Simulation summary

## ordered Cs0.75K0.25TlO in P1
DFT (PBEsol) results
volume: 26.7 Å³/atom